First-principles data

With GGA-PBEsol, we obtain for Sr2AuO2Cl [R-3m] a cell volume per atom of 21.6 A^3/atom.
Calculations on Ga5Al2P3Sb4 [R3m] with PET-OMAD-S (machine-learned potential) yield an arithmetic mean of the Voigt and Reuss shear moduli of 30.36 GPa, a Young's modulus (Voigt–Reuss–Hill average) of 77.83 GPa, a C11 of 103.5 GPa, a C12 of 39.40 GPa, a C13 of 32.78 GPa and a C33 of 118.2 GPa.
With GGA-PBEsol, we obtain for Mg2Zn5Te7 [R3m] a lowest zone-center optical phonon frequency (negative if imaginary) of 19.26 cm^-1, an average high-frequency dielectric constant of 7.848, an average κ_L at room temperature of 7.399 W/m-K, a 300 K lattice thermal conductivity (LTC) transverse to the c axis of 8.268 W/m-K, a mean phonon thermal conductivity κ_ph at room temperature, excluding phonon-isotope scattering of 7.612 W/m-K and a long-wavelength refractive index n_∞ averaged over polarisation directions of 2.801.
Calculations on Cd2SeS [P-4m2] (periodic 2/2 multilayer) with r2SCAN meta-GGA yield a 300 K lattice thermal conductivity (LTC) transverse to the c axis of 8.123 W/m-K.